Calculated properties

Within PBE, Ga2AgS4 in I4/mmm is found to have a mass density of 3.957 g/cc and an a of 4.883 Å.
VTaS5 in I4mm (under 8 GPa) was studied in PBEsol, where its mass density equals 4.374 g/cc, its avg. NN distance r_NN equals 2.148 Å, its shortest bond length from S to its first coordination sphere equals 2.004 Å, its maximum first-shell S–neighbour separation r_max equals 2.330 Å and its change in cell volume equals -31.49 %.
Within PBEsol, ordered Si0.5Sn0.5 in P-3m1 is found to have a mass density of 4.605 g/cc, an avg. NN distance r_NN of 2.533 Å, an a of 4.149 Å, a unit-cell edge length c of 7.100 Å and an average of the 4 shortest interatomic distances from the Sn site of 2.691 Å.
Within LDA, AlBiSc2O6 in R3 is found to have a mass density of 6.257 g/cc, an avg. NN distance r_NN of 1.987 Å, an a of 5.303 Å, a unit-cell edge length c of 13.79 Å and an average of the 6 shortest interatomic distances from the Bi site of 2.367 Å.
Measurements on ZnTiO3 (R-3) find a density of 5.12 g/cm³ (298 K) and a = 5.077, c = 13.92 Å (ecandrewsite (ilmenite type), powder). ilmenite-type ZnTiO3 in R-3 was studied in PBE, where its mass density equals 5.014 g/cc, its avg. NN distance r_NN equals 1.916 Å, its a equals 5.126 Å, its unit-cell edge length c equals 14.08 Å and its average of the 6 shortest interatomic distances from the Zn site equals 2.157 Å.
Within r2SCAN, GeTa4C4Sn in P3m1 is found to have a mass density of 10.06 g/cc, an avg. NN distance r_NN of 2.144 Å, an a of 3.547 Å, a unit-cell edge length c of 14.59 Å and a mean distance between the Ta site and its first-shell neighbors of 2.095 Å.
Within PBEsol, PdGe in I-4m2 is found to have a mass density of 8.956 g/cc, an avg. NN distance r_NN of 2.549 Å, an a of 4.908 Å, a unit-cell edge length c of 2.757 Å and an average of the 6 shortest interatomic distances from the Pd site of 2.618 Å.
CuCo4Ta2Ti3 in P4mm was studied in PBEsol, where its mass density equals 10.03 g/cc, its avg. NN distance r_NN equals 2.564 Å, its a equals 2.962 Å, its unit-cell edge length c equals 15.18 Å and its mean distance between the Co site and its first-shell neighbors equals 2.689 Å.
HfAl2BaO6 in P4/mmm was studied in PBE, where its mass density equals 7.234 g/cc, its avg. NN distance r_NN equals 2.011 Å, its a equals 3.771 Å, its unit-cell edge length c equals 7.519 Å and its average of the 6 shortest interatomic distances from the Al site equals 1.893 Å.
PbBaCs2Cl6 in P4/mmm was studied in PBE, where its mass density equals 3.334 g/cc, its avg. NN distance r_NN equals 3.136 Å, its a equals 5.899 Å, its unit-cell edge length c equals 11.78 Å and its average of the 2 shortest interatomic distances from the Cl site equals 2.948 Å.
Within LDA, ordered GaP0.5As0.5 in Pm (Pm atomic arrangement with 44% mixed pairs) is found to have a mass density of 4.892 g/cc, an avg. NN distance r_NN of 2.364 Å, an a of 6.736 Å, a length of lattice vector b of 3.892 Å, a unit-cell edge length c of 9.530 Å and an angle β between the conventional lattice vectors a and c of 90.02 degrees.
Within PBE, ordered Ba0.5Ca0.5ZrO3 in Amm2 is found to have a mass density of 5.107 g/cc, an avg. NN distance r_NN of 2.167 Å, an a of 8.349 Å, a length of lattice vector b of 5.900 Å and a unit-cell edge length c of 6.018 Å.
When BiTaO4 (phase not stated) is measured, the density is 9.149 g/cm³ (from XRD lattice parameters). Within PBEsol, bismuth tantalate (BiTaO4) in Cmmm is found to have a mass density of 8.910 g/cc, an avg. NN distance r_NN of 2.040 Å, an a of 7.199 Å, a length of lattice vector b of 7.303 Å, a unit-cell edge length c of 3.218 Å and an average of the 6 shortest interatomic distances from the Ta site of 2.013 Å.
KNaH2Te2 in Pm was studied in PBE, where its mass density equals 3.044 g/cc, its avg. NN distance r_NN equals 2.159 Å, its a equals 4.668 Å, its length of lattice vector b equals 5.419 Å, its unit-cell edge length c equals 7.024 Å and its angle β between the conventional lattice vectors a and c equals 101.3 degrees.
MnCdTe2 in R3m (under 1.5 GPa) was studied in PBEsol, where its mass density equals 5.620 g/cc, its avg. NN distance r_NN equals 2.694 Å and its minimum pair distance r_min around Cd sites equals 2.776 Å.
Within PBEsol, VNb3O8 in C222 is found to have a mass density of 5.615 g/cc, an avg. NN distance r_NN of 1.964 Å, an a of 5.595 Å, a length of lattice vector b of 8.654 Å, a unit-cell edge length c of 5.590 Å and an average of the 6 shortest interatomic distances from the V site of 2.002 Å.